Relaxed structures from a DFT study of these cases:
- HfCl4 adsorbed on a full inhibitor layer of benzoic acid (bound by PhCOOH → C7H5O2* + ½ H2; 5.4 per nm²) on bare Cu(111)
- the reaction [C7H5O2]* + HfCl4 → Cl* + [C7H5O2]HfCl3* at a full inhibitor layer of benzoic acid (bound by PhCOOH → C7H5O2* + ½ H2; 5.4 per nm²) on bare Cu(111)
- the reaction HfCl4 → HfCl3* + Cl* at a full inhibitor layer of benzoic acid (bound by PhCOOH → C7H5O2* + ½ H2; 5.4 per nm²) on bare Cu(111)
- HfCl4 adsorbed on a full inhibitor layer of benzoic acid (bound by PhCOOH → C7H5O2* + ½ H2; 5.4 per nm²), less one molecule per cell, on bare Cu(111)
- the reaction HfCl4 → HfCl3* + Cl* at a full inhibitor layer of benzoic acid (bound by PhCOOH → C7H5O2* + ½ H2; 5.4 per nm²), less one molecule per cell, on bare Cu(111)
- the reaction [C7H5O2]* + HfCl4 → Cl* + [C7H5O2]HfCl3* at a full inhibitor layer of benzoic acid (bound by PhCOOH → C7H5O2* + ½ H2; 5.4 per nm²), less one molecule per cell, on bare Cu(111)

They can include metastable forms and reference structures, such as a clean host or a free molecule. Learned potentials proposed many of the starting structures, and made any amorphous part.

A slab (C56Cl4Cu108H40HfO16), relaxed in r2SCAN+rVV10 with the first 54 atoms held:
225
Lattice="13.0813 0 0 -6.5407 11.3288 0 0 0 32.5" pbc="T T F"
Cu 2.907 0 6
Cu 7.267 0 6
Cu 11.628 0 6
Cu 0.727 1.259 6
Cu 5.087 1.259 6
Cu 9.448 1.259 6
Cu -1.454 2.518 6
Cu 2.907 2.518 6
Cu 7.267 2.518 6
Cu 0.727 3.776 6
Cu 5.087 3.776 6
Cu 9.448 3.776 6
Cu -1.454 5.035 6
Cu 2.907 5.035 6
Cu 7.267 5.035 6
Cu -3.634 6.294 6
Cu 0.727 6.294 6
Cu 5.087 6.294 6
Cu -1.454 7.553 6
Cu 2.907 7.553 6
Cu 7.267 7.553 6
Cu -3.634 8.811 6
Cu 0.727 8.811 6
Cu 5.087 8.811 6
Cu -5.814 10.07 6
Cu -1.453 10.07 6
Cu 2.907 10.07 6
Cu 1.454 0 8.056
Cu 5.814 0 8.056
Cu 10.174 0 8.056
Cu -0.727 1.259 8.056
Cu 3.634 1.259 8.056
Cu 7.994 1.259 8.056
Cu 1.454 2.518 8.056
Cu 5.814 2.518 8.056
Cu 10.174 2.518 8.056
Cu -0.727 3.776 8.056
Cu 3.634 3.776 8.056
Cu 7.994 3.776 8.056
Cu -2.907 5.035 8.056
Cu 1.454 5.035 8.056
Cu 5.814 5.035 8.056
Cu -0.727 6.294 8.056
Cu 3.634 6.294 8.056
Cu 7.994 6.294 8.056
Cu -2.907 7.553 8.056
Cu 1.454 7.553 8.056
Cu 5.814 7.553 8.056
Cu -5.087 8.811 8.056
Cu -0.727 8.811 8.056
Cu 3.634 8.811 8.056
Cu -2.907 10.07 8.056
Cu 1.454 10.07 8.056
Cu 5.814 10.07 8.056
Cu 2.164 1.245 10.124
Cu 10.898 1.224 10.086
Cu 6.538 1.262 10.11
Cu 0.002 2.493 10.122
Cu 4.348 2.503 10.071
Cu 8.708 2.512 10.144
Cu 6.531 3.744 10.121
Cu 10.899 3.747 10.082
Cu 2.179 3.784 10.137
Cu 0.011 5.022 10.095
Cu 4.345 5.013 10.122
Cu 8.728 5.025 10.103
Cu -2.192 6.278 10.082
Cu 6.524 6.296 10.12
Cu 0.009 7.516 10.12
Cu 4.32 7.511 10.127
Cu 8.689 7.531 10.097
Cu -2.186 8.791 10.069
Cu 2.177 8.792 10.141
Cu 6.525 8.769 10.104
Cu 0.005 10.05 10.075
Cu 4.332 10.04 10.091
Cu -4.382 10.058 10.084
Cu -2.183 11.319 10.092
Cu 2.192 11.322 10.118
Cu 6.537 11.321 10.074
Cu 2.167 6.284 10.206
Cu 5.094 1.192 12.11
Cu 2.882 2.487 12.103
Cu 11.628 2.457 12.087
Cu 0.697 3.748 12.119
Cu 5.11 3.734 12.115
Cu 9.446 3.825 12.144
Cu -1.466 5.019 12.05
Cu 7.267 5.001 12.073
Cu -3.642 6.307 12.115
Cu 5.102 6.268 12.141
Cu -1.479 7.551 12.088
Cu 5.047 8.744 12.075
Cu -3.622 8.821 12.056
Cu 0.674 8.811 12.124
Cu -1.44 10.045 12.094
Cu 7.269 10.015 12.068
Cu -3.625 11.267 12.13
Cu 0.71 11.317 12.081
Cu 5.086 11.263 12.058
Cu 0.746 1.214 12.191
Cu 9.462 1.249 12.154
Cu 2.902 5.043 12.227
Cu 0.654 6.287 12.249
Cu 2.866 10.095 12.19
Cu 7.29 2.47 12.255
Cu 7.28 7.539 12.254
Cu 2.857 7.594 12.283
O 5.954 10.404 13.709
O 10.624 1.783 13.837
Cl 4.284 2.407 13.925
O 0.42 3.769 14.022
O -3.369 6.84 13.97
O 9.988 3.919 14.059
O 5.188 6.089 14.061
O 0.598 0.91 14.187
O 3.166 5.118 14.186
O 0.337 6.005 14.201
O 7.657 7.697 14.246
O 2.765 7.973 14.239
O 2.64 10.21 14.16
O 7.44 2.385 14.303
C 6.545 11.199 14.544
C 10.383 2.829 14.551
Cl -0.505 8.945 14.563
Cl -3.472 10.383 14.552
C 0.412 4.845 14.696
C 4.231 5.555 14.7
C 8.785 7.341 14.683
C 2.599 9.104 14.779
O 6.487 0.629 15.285
C 7.021 1.831 15.323
H 4.94 9.372 15.634
H 7.665 4.372 15.757
H -1.975 6.752 15.863
Hf -1.497 10.765 15.918
H 10.656 0.607 16.011
H 0.74 2.569 15.984
C 10.576 2.736 16.003
C 6.482 10.813 15.963
C -3.972 7.481 16.128
C 0.496 4.678 16.168
C 4.419 5.441 16.165
H 5.74 7.107 16.225
H -2.627 4.842 16.271
C 2.398 9.139 16.258
H 3.16 3.733 16.354
C 5.547 9.87 16.377
H 2.092 11.252 16.36
H 2.612 7.03 16.464
H 1.532 0.774 16.554
C 10.688 1.497 16.62
C 7.137 2.485 16.636
H 0.244 6.754 16.625
C -2.715 7.081 16.582
C 0.689 3.393 16.683
C 7.499 3.833 16.684
H 7.232 8.319 16.677
C 10.577 3.896 16.773
C 5.231 6.362 16.821
C 0.783 0.079 16.896
Cl 3.877 1.251 16.926
C 3.775 4.444 16.883
C 2.193 10.343 16.933
C 0.406 5.762 17.031
C 2.503 7.963 16.992
C 8.182 7.969 17.041
C 5.403 9.588 17.724
O -1.238 9.939 17.666
H 6.658 0.742 17.808
C 6.925 1.788 17.827
C 7.673 4.452 17.908
H 7.982 5.487 17.942
C -2.431 7.103 17.935
C 10.793 1.425 18
C 0.809 3.208 18.047
H 4.656 8.88 18.041
C 10.695 3.821 18.146
C 5.346 6.316 18.199
C -5.872 11.088 18.238
C 3.945 4.362 18.258
H -1.465 6.787 18.281
C 2.169 10.372 18.32
H 0.953 2.214 18.444
C 0.52 5.567 18.403
C -4.6 8.003 18.396
C 2.497 7.996 18.379
H 10.859 0.461 18.479
H -2.402 4.726 18.738
H 5.961 7.042 18.714
C 6.225 10.204 18.658
C 10.8 2.583 18.763
H 3.481 3.553 18.808
C -3.372 7.553 18.85
H 2.031 11.315 18.833
C 0.725 4.295 18.91
C 4.706 5.314 18.92
H 2.621 7.075 18.931
C -0.922 9.61 18.925
H 1.338 0.205 18.964
C 7.086 2.415 19.05
C 2.357 9.203 19.045
H -3.092 11.255 19.027
C 7.47 3.748 19.087
H 0.441 6.416 19.068
H 7.752 8.378 19.1
O -0.347 8.586 19.198
H 6.101 9.984 19.714
H 10.88 2.519 19.843
C 4.086 0.031 19.892
H -3.133 7.572 19.908
H 6.916 1.859 19.965
H 0.812 4.146 19.981
H 7.615 4.245 20.04
H 4.823 5.262 19.997
C -1.299 10.591 19.977
H 2.37 9.229 20.129
H 2.861 1.515 20.84
C 3.763 0.917 20.912
C -0.48 10.692 21.104
H 0.398 10.062 21.169
C 4.598 1.043 22.016
C 5.746 0.261 22.113
H 4.352 1.744 22.805
H 6.393 0.351 22.978

A slab (C49Cl4Cu108H35HfO14), relaxed in r2SCAN+rVV10 with the first 54 atoms held:
211
Lattice="13.0813 0 0 -6.5407 11.3288 0 0 0 32.5" pbc="T T F"
Cu 2.907 0 6
Cu 7.267 0 6
Cu 11.628 0 6
Cu 0.727 1.259 6
Cu 5.087 1.259 6
Cu 9.448 1.259 6
Cu -1.454 2.518 6
Cu 2.907 2.518 6
Cu 7.267 2.518 6
Cu 0.727 3.776 6
Cu 5.087 3.776 6
Cu 9.448 3.776 6
Cu -1.454 5.035 6
Cu 2.907 5.035 6
Cu 7.267 5.035 6
Cu -3.634 6.294 6
Cu 0.727 6.294 6
Cu 5.087 6.294 6
Cu -1.454 7.553 6
Cu 2.907 7.553 6
Cu 7.267 7.553 6
Cu -3.634 8.811 6
Cu 0.727 8.811 6
Cu 5.087 8.811 6
Cu -5.814 10.07 6
Cu -1.453 10.07 6
Cu 2.907 10.07 6
Cu 1.454 0 8.056
Cu 5.814 0 8.056
Cu 10.174 0 8.056
Cu -0.727 1.259 8.056
Cu 3.634 1.259 8.056
Cu 7.994 1.259 8.056
Cu 1.454 2.518 8.056
Cu 5.814 2.518 8.056
Cu 10.174 2.518 8.056
Cu -0.727 3.776 8.056
Cu 3.634 3.776 8.056
Cu 7.994 3.776 8.056
Cu -2.907 5.035 8.056
Cu 1.454 5.035 8.056
Cu 5.814 5.035 8.056
Cu -0.727 6.294 8.056
Cu 3.634 6.294 8.056
Cu 7.994 6.294 8.056
Cu -2.907 7.553 8.056
Cu 1.454 7.553 8.056
Cu 5.814 7.553 8.056
Cu -5.087 8.811 8.056
Cu -0.727 8.811 8.056
Cu 3.634 8.811 8.056
Cu -2.907 10.07 8.056
Cu 1.454 10.07 8.056
Cu 5.814 10.07 8.056
Cu 13.056 0.004 10.11
Cu 2.147 1.228 10.119
Cu 6.541 1.228 10.119
Cu 10.888 1.245 10.094
Cu 4.339 2.496 10.063
Cu 8.686 2.497 10.073
Cu 6.532 3.742 10.083
Cu -2.17 3.759 10.088
Cu 2.155 3.776 10.134
Cu 0.007 5.036 10.106
Cu 4.342 5.03 10.103
Cu 8.722 5.03 10.071
Cu -2.181 6.278 10.149
Cu 2.178 6.261 10.112
Cu 6.529 6.291 10.115
Cu -0.025 7.54 10.095
Cu 4.379 7.531 10.113
Cu 8.725 7.526 10.1
Cu -2.198 8.773 10.123
Cu 2.178 8.796 10.097
Cu 6.536 8.79 10.101
Cu 4.359 10.037 10.088
Cu -4.355 10.056 10.114
Cu -0.001 10.062 10.128
Cu -2.218 11.312 10.095
Cu 2.153 11.293 10.107
Cu -0.011 2.497 10.151
Cu 9.37 1.248 12.042
Cu 9.421 3.729 12.043
Cu 5.043 1.243 12.07
Cu 2.899 2.502 12.078
Cu 5.07 3.711 12.054
Cu -1.434 5.014 12.119
Cu 7.261 4.991 12.054
Cu 0.741 6.318 12.116
Cu 2.958 7.532 12.063
Cu 7.296 7.525 12.131
Cu 0.742 8.816 12.111
Cu 2.895 10.042 12.128
Cu -1.482 10.056 12.08
Cu 7.24 10.081 12.054
Cu 5.051 11.305 12.107
Cu 0.7 1.235 12.219
Cu 7.239 2.512 12.182
Cu 11.535 2.46 12.158
Cu 0.718 3.761 12.173
Cu 2.908 5.001 12.227
Cu 5.116 6.228 12.179
Cu 9.445 6.174 12.154
Cu -1.497 7.558 12.206
Cu -3.661 8.797 12.154
Cu 5.124 8.751 12.166
Cu -3.634 11.309 12.226
Cu 0.669 11.304 12.269
O 0.921 7.504 13.81
O 3.885 10.789 13.827
O -0.353 4.41 13.871
O 8.34 8.158 13.884
O 7.262 2.472 14.138
O 11.308 2.697 14.137
O 5.168 5.906 14.117
O 9.257 6.131 14.144
O 2.843 0.171 14.196
O 0.814 1.143 14.196
O 3.121 4.978 14.209
O -1.27 7.688 14.219
O 5.131 8.958 14.158
O 7.144 0.23 14.266
C -1.072 3.629 14.601
C 8.808 7.205 14.612
C -0.078 7.691 14.607
C 4.501 9.953 14.589
C 4.196 5.386 14.741
C 1.856 0.712 14.775
C 7.171 1.384 14.782
H 2.352 7.63 15.744
H 9.623 0.498 15.861
H -4.848 9.462 15.923
H 0.699 5.086 15.968
C 0.247 7.931 16.03
C 4.453 10.201 16.043
C -1.063 3.876 16.058
C -4.268 7.41 16.077
H 7.491 3.62 16.216
C 4.336 5.268 16.218
H 4.052 0.578 16.328
C 1.927 0.862 16.255
C 7.096 1.514 16.267
H 6.099 6.475 16.261
H 10.255 2.714 16.42
H -0.186 1.161 16.471
H 2.636 3.983 16.454
H 9.433 5.402 16.506
C 1.573 7.854 16.463
H 5.822 8.623 16.487
C -0.057 4.662 16.617
H -1.794 8.278 16.594
C -4.58 8.663 16.602
H 0.15 10.764 16.606
C 3.658 11.225 16.552
C 3.158 0.771 16.909
C 7.3 2.766 16.855
C 11.034 3.314 16.873
C 5.382 5.931 16.861
C 9.173 6.364 16.93
C -0.771 8.215 16.943
C 5.208 9.406 16.905
C 0.763 1.101 16.989
C 3.426 4.52 16.964
C 6.832 0.404 17.07
C 1.878 8.047 17.803
C 10.153 0.12 17.919
C -0.026 4.876 17.987
C -4.525 8.877 17.973
H 2.908 7.98 18.135
C 7.251 2.902 18.235
C -2.022 3.544 18.239
C 5.49 5.884 18.243
C 3.224 0.942 18.284
H 9.52 0.905 18.312
C 3.546 4.462 18.345
C 9.216 6.577 18.299
C -0.461 8.41 18.28
C 5.169 9.642 18.268
C 6.761 0.552 18.448
C 0.832 1.248 18.368
H 0.762 5.483 18.415
H -4.758 9.856 18.372
H 7.41 3.876 18.682
H 6.31 6.4 18.731
C 0.861 8.326 18.71
H 4.185 0.898 18.781
C -1.01 4.321 18.797
C -4.167 7.834 18.82
C 4.369 10.659 18.779
H -0.076 1.424 18.931
H 10.285 3.12 18.87
H 2.841 3.871 18.917
H 5.774 9.031 18.928
C 2.062 1.176 19.014
C 6.973 1.796 19.033
C 4.57 5.151 18.986
H 9.505 5.767 18.959
H -1.256 8.626 18.985
H 0.012 11.015 19.066
H 1.101 8.477 19.758
H 4.339 10.842 19.847
H -0.991 4.497 19.868
H -4.113 8.002 19.89
H 2.117 1.304 20.09
H 6.922 1.906 20.111
H 4.66 5.102 20.066
Cl 3.807 7.979 21.346
Cl 7.032 9.931 21.496
Cl 7.091 6.163 21.678
Hf 5.918 8.062 22.251
Cl 5.745 8.169 24.541

A slab (C49Cu108H35O14), relaxed in r2SCAN+rVV10 with the first 54 atoms held:
206
Lattice="13.0813 0 0 -6.5407 11.3288 0 0 0 27.5" pbc="T T F"
Cu 2.907 0 6
Cu 7.267 0 6
Cu 11.628 0 6
Cu 0.727 1.259 6
Cu 5.087 1.259 6
Cu 9.448 1.259 6
Cu -1.454 2.518 6
Cu 2.907 2.518 6
Cu 7.267 2.518 6
Cu 0.727 3.776 6
Cu 5.087 3.776 6
Cu 9.448 3.776 6
Cu -1.454 5.035 6
Cu 2.907 5.035 6
Cu 7.267 5.035 6
Cu -3.634 6.294 6
Cu 0.727 6.294 6
Cu 5.087 6.294 6
Cu -1.454 7.553 6
Cu 2.907 7.553 6
Cu 7.267 7.553 6
Cu -3.634 8.811 6
Cu 0.727 8.811 6
Cu 5.087 8.811 6
Cu -5.814 10.07 6
Cu -1.453 10.07 6
Cu 2.907 10.07 6
Cu 1.454 0 8.055
Cu 5.814 0 8.055
Cu 10.174 0 8.055
Cu -0.727 1.259 8.055
Cu 3.634 1.259 8.055
Cu 7.994 1.259 8.055
Cu 1.454 2.518 8.055
Cu 5.814 2.518 8.055
Cu 10.174 2.518 8.055
Cu -0.727 3.776 8.055
Cu 3.634 3.776 8.055
Cu 7.994 3.776 8.055
Cu -2.907 5.035 8.055
Cu 1.454 5.035 8.055
Cu 5.814 5.035 8.055
Cu -0.727 6.294 8.055
Cu 3.634 6.294 8.055
Cu 7.994 6.294 8.055
Cu -2.907 7.553 8.055
Cu 1.454 7.553 8.055
Cu 5.814 7.553 8.055
Cu -5.087 8.811 8.055
Cu -0.727 8.811 8.055
Cu 3.634 8.811 8.055
Cu -2.907 10.07 8.055
Cu 1.454 10.07 8.055
Cu 5.814 10.07 8.055
Cu 13.057 0.009 10.111
Cu 2.149 1.233 10.118
Cu 6.544 1.233 10.119
Cu 10.891 1.25 10.096
Cu -0.009 2.504 10.15
Cu 4.342 2.501 10.065
Cu 8.69 2.502 10.072
Cu 6.534 3.747 10.084
Cu -2.167 3.764 10.088
Cu 2.159 3.781 10.136
Cu 0.009 5.042 10.105
Cu 4.344 5.035 10.105
Cu 8.724 5.034 10.072
Cu -2.18 6.284 10.15
Cu 2.182 6.267 10.114
Cu 6.532 6.295 10.115
Cu -0.022 7.546 10.096
Cu 4.383 7.537 10.117
Cu 8.727 7.531 10.1
Cu -2.196 8.779 10.123
Cu 2.181 8.8 10.1
Cu 6.538 8.796 10.103
Cu 4.362 10.041 10.093
Cu -4.353 10.062 10.115
Cu 0.001 10.068 10.129
Cu -2.215 11.317 10.096
Cu 2.157 11.296 10.11
Cu 9.374 1.254 12.043
Cu 9.425 3.736 12.044
Cu 5.048 1.249 12.071
Cu 2.903 2.508 12.078
Cu 5.072 3.718 12.056
Cu -1.431 5.022 12.117
Cu 7.264 4.998 12.056
Cu 0.745 6.325 12.116
Cu 2.962 7.538 12.066
Cu 7.298 7.532 12.13
Cu 0.745 8.823 12.113
Cu 2.9 10.048 12.136
Cu -1.479 10.063 12.081
Cu 7.241 10.088 12.055
Cu 5.051 11.311 12.112
Cu 0.701 1.242 12.214
Cu 7.244 2.52 12.178
Cu 11.538 2.467 12.16
Cu 0.721 3.769 12.172
Cu 2.911 5.006 12.235
Cu 5.119 6.234 12.181
Cu 9.446 6.181 12.158
Cu -1.495 7.565 12.206
Cu -3.657 8.806 12.152
Cu 5.127 8.758 12.183
Cu -3.631 11.318 12.226
Cu 0.673 11.311 12.274
O 0.919 7.525 13.813
O 3.902 10.796 13.833
O -0.346 4.421 13.865
O 8.352 8.177 13.877
O 7.264 2.491 14.13
O 11.31 2.712 14.138
O 5.175 5.908 14.116
O 2.846 0.195 14.194
O 0.813 1.16 14.188
O 3.123 4.992 14.221
O 9.258 6.147 14.151
O -1.274 7.693 14.221
O 5.149 8.97 14.184
O 7.152 0.249 14.271
C -1.071 3.647 14.597
C 8.816 7.226 14.611
C -0.082 7.711 14.607
C 4.522 9.971 14.606
C 4.198 5.404 14.747
C 1.858 0.74 14.768
C 7.171 1.407 14.779
H 2.352 7.7 15.733
H 9.618 0.514 15.842
H -4.784 9.509 15.896
H 0.694 5.117 15.957
C 0.243 7.968 16.028
C -1.07 3.91 16.051
C -4.259 7.444 16.074
C 4.471 10.241 16.058
C 1.93 0.913 16.245
H 7.435 3.661 16.191
C 4.334 5.323 16.228
H 6.085 6.546 16.24
H 4.058 0.639 16.323
C 7.082 1.548 16.262
H 10.246 2.753 16.415
H -0.183 1.206 16.455
H 2.641 4.035 16.497
H 9.39 5.427 16.526
C 1.573 7.917 16.454
H 5.868 8.697 16.538
C 3.658 11.261 16.545
C -0.067 4.703 16.607
H -1.799 8.288 16.597
C -4.544 8.71 16.584
H 0.171 10.795 16.619
C 7.257 2.81 16.838
C 3.162 0.84 16.899
C 11.022 3.358 16.866
C 5.371 6.015 16.855
C 9.151 6.398 16.939
C -0.774 8.245 16.942
C 5.235 9.475 16.939
C 0.766 1.16 16.974
C 3.424 4.595 16.993
C 6.833 0.442 17.074
C 1.881 8.127 17.79
C 10.139 0.177 17.909
C -0.047 4.935 17.974
C -4.494 8.935 17.953
H 2.914 8.082 18.116
C 7.196 2.96 18.216
C -2.043 3.605 18.23
C 5.468 6.02 18.238
C 3.227 1.038 18.271
H 9.491 0.958 18.285
C 0.835 1.335 18.35
C 9.187 6.623 18.306
C -0.461 8.456 18.276
C 5.183 9.73 18.3
H -4.706 9.924 18.34
C 3.534 4.587 18.377
H 0.736 5.55 18.399
C 6.752 0.602 18.451
H 7.331 3.942 18.653
H 6.272 6.569 18.716
C 0.864 8.396 18.701
H 4.188 1.01 18.769
C -1.036 4.391 18.784
C -4.173 7.89 18.814
C 4.36 10.741 18.786
H -0.074 1.519 18.908
H 10.26 3.187 18.86
C 2.065 1.282 18.997
C 6.937 1.857 19.024
H 2.827 4.014 18.963
C 4.544 5.312 19.001
H 9.448 5.812 18.975
H -1.256 8.667 18.983
H 5.787 9.141 18.98
H 0.015 11.069 19.076
H 1.107 8.559 19.745
H -1.026 4.583 19.852
H -4.134 8.065 19.884
H 4.316 10.937 19.852
H 2.119 1.432 20.07
H 6.878 1.976 20.1
H 4.619 5.313 20.083

A slab (C49Cl4Cu108H35HfO14), relaxed in r2SCAN+rVV10 with the first 54 atoms held:
211
Lattice="13.0813 0 0 -6.5407 11.3288 0 0 0 32.5" pbc="T T F"
Cu 2.907 0 6
Cu 7.267 0 6
Cu 11.628 0 6
Cu 0.727 1.259 6
Cu 5.087 1.259 6
Cu 9.448 1.259 6
Cu -1.454 2.518 6
Cu 2.907 2.518 6
Cu 7.267 2.518 6
Cu 0.727 3.776 6
Cu 5.087 3.776 6
Cu 9.448 3.776 6
Cu -1.454 5.035 6
Cu 2.907 5.035 6
Cu 7.267 5.035 6
Cu -3.634 6.294 6
Cu 0.727 6.294 6
Cu 5.087 6.294 6
Cu -1.454 7.553 6
Cu 2.907 7.553 6
Cu 7.267 7.553 6
Cu -3.634 8.811 6
Cu 0.727 8.811 6
Cu 5.087 8.811 6
Cu -5.814 10.07 6
Cu -1.453 10.07 6
Cu 2.907 10.07 6
Cu 1.454 0 8.056
Cu 5.814 0 8.056
Cu 10.174 0 8.056
Cu -0.727 1.259 8.056
Cu 3.634 1.259 8.056
Cu 7.994 1.259 8.056
Cu 1.454 2.518 8.056
Cu 5.814 2.518 8.056
Cu 10.174 2.518 8.056
Cu -0.727 3.776 8.056
Cu 3.634 3.776 8.056
Cu 7.994 3.776 8.056
Cu -2.907 5.035 8.056
Cu 1.454 5.035 8.056
Cu 5.814 5.035 8.056
Cu -0.727 6.294 8.056
Cu 3.634 6.294 8.056
Cu 7.994 6.294 8.056
Cu -2.907 7.553 8.056
Cu 1.454 7.553 8.056
Cu 5.814 7.553 8.056
Cu -5.087 8.811 8.056
Cu -0.727 8.811 8.056
Cu 3.634 8.811 8.056
Cu -2.907 10.07 8.056
Cu 1.454 10.07 8.056
Cu 5.814 10.07 8.056
Cu 13.047 0.002 10.121
Cu 2.15 1.24 10.081
Cu 6.556 1.245 10.109
Cu 10.883 1.234 10.121
Cu -0.005 2.496 10.131
Cu 4.354 2.501 10.086
Cu 8.721 2.519 10.068
Cu 2.17 3.757 10.112
Cu 10.899 3.765 10.111
Cu -0.047 5.009 10.115
Cu 4.331 4.998 10.069
Cu 8.711 5.046 10.146
Cu 2.165 6.267 10.094
Cu 6.56 6.251 10.084
Cu -4.347 7.544 10.101
Cu -0.017 7.525 10.102
Cu 4.342 7.559 10.054
Cu 2.16 8.791 10.059
Cu 6.534 8.788 10.072
Cu -4.354 10.061 10.09
Cu 4.355 10.051 10.112
Cu -2.176 11.296 10.107
Cu 2.156 11.315 10.111
Cu 6.537 3.779 10.155
Cu -2.187 6.279 10.188
Cu -2.188 8.797 10.165
Cu -0.018 10.078 10.156
Cu 5.075 6.29 11.989
Cu 7.234 10.048 12.047
Cu 9.419 1.248 12.095
Cu 5.14 1.255 12.067
Cu 2.904 2.489 12.08
Cu 7.261 2.535 12.123
Cu 11.599 2.474 12.112
Cu 0.72 3.719 12.125
Cu 9.42 3.794 12.082
Cu 0.702 6.272 12.098
Cu 2.94 7.523 12.087
Cu 7.228 7.513 12.076
Cu 0.74 8.78 12.069
Cu 5.118 8.764 12.136
Cu 2.869 10.042 12.07
Cu -3.626 11.312 12.076
Cu 0.685 1.192 12.188
Cu 5.084 3.76 12.152
Cu 2.934 5.028 12.182
Cu 9.403 6.314 12.207
Cu -1.437 7.546 12.192
Cu -3.707 8.837 12.153
Cu 5.022 11.251 12.21
Cu -1.517 4.991 12.258
Cu 7.237 5.034 12.324
Cu -1.461 10.069 12.259
Cu 0.718 11.303 12.273
O 3.19 1.257 13.743
O 8.603 2.161 13.767
O 11.625 2.454 14.028
Cl 1.24 5.028 13.979
O -3.726 6.618 14.134
O -0.854 7.684 14.067
O -4.099 8.834 14.096
O 1.006 1.036 14.171
O -1.677 4.675 14.247
Cl 2.33 8.49 14.202
O -1.296 9.876 14.247
O 4.634 11.043 14.243
O 7.483 0.303 14.29
Cl 4.329 4.401 14.324
O 5.272 8.905 14.318
Hf 4.441 6.985 14.538
C 2.193 1.127 14.555
C 8.041 1.376 14.624
O 7.313 4.67 14.566
C -1.464 3.521 14.708
C -3.853 7.741 14.692
C -0.921 8.771 14.724
C 4.855 10.015 14.883
O 6.362 6.634 14.997
C 6.809 5.445 15.369
H 4.621 1.303 15.71
H 9.176 3.586 15.672
H 0.738 6.983 15.912
C 2.506 1.085 15.993
C 8.087 1.784 16.044
H 11.2 1.329 16.143
C -1.203 3.35 16.164
H -2.754 5.859 16.216
C -3.686 7.777 16.165
C -0.526 8.695 16.161
C 4.667 9.932 16.348
H 2.655 10.663 16.293
C 3.821 1.206 16.436
C 8.753 2.945 16.431
H -4.49 9.748 16.37
H 0.467 0.789 16.537
H 5.536 3.321 16.529
H -0.474 5.338 16.456
C 0.33 7.693 16.618
H 6.977 0.079 16.699
Cl 3.55 6.614 16.684
H 6.616 9.105 16.663
H -1.717 10.371 16.7
C 11.584 2.127 16.765
C 6.553 5.19 16.82
C -3.099 6.693 16.816
C 1.473 0.903 16.91
C -0.696 4.393 16.932
C -4.1 8.888 16.898
C 3.454 10.295 16.923
C 7.494 0.976 17.015
C 5.694 9.415 17.133
C -1.041 9.615 17.066
C 5.823 4.081 17.242
H 7.411 7.06 17.412
C 6.889 6.177 17.745
C 4.087 1.15 17.794
C 8.857 3.271 17.775
C 0.671 7.628 17.962
H 5.111 1.216 18.132
C 11.748 1.962 18.13
H 9.387 4.167 18.067
C -2.945 6.719 18.194
C 1.744 0.87 18.267
C -0.489 4.212 18.294
H 1.363 6.868 18.298
C -4.005 8.878 18.282
C 3.266 10.113 18.284
C 7.602 1.306 18.355
C -0.725 9.531 18.414
C 5.522 9.299 18.503
H 11.477 1.019 18.591
C 5.423 3.989 18.567
C 3.055 0.998 18.711
C 8.296 2.449 18.739
H -2.452 5.896 18.697
H 2.306 10.345 18.723
H -4.351 9.733 18.848
C -0.825 3.004 18.897
H 4.8 3.165 18.88
H -0.077 5.022 18.885
C -3.423 7.796 18.93
C 0.137 8.54 18.865
H 0.935 0.734 18.973
H 7.15 0.664 19.104
C 6.563 6.033 19.083
H 6.334 8.923 19.111
C 4.301 9.629 19.077
H -1.173 10.23 19.112
C 5.807 4.946 19.495
H 3.275 0.963 19.773
H 8.385 2.706 19.789
H 6.875 6.787 19.795
H 0.392 8.473 19.918
H -0.683 2.874 19.965
H -3.32 7.801 20.009
H 4.15 9.498 20.143
H 5.505 4.849 20.532
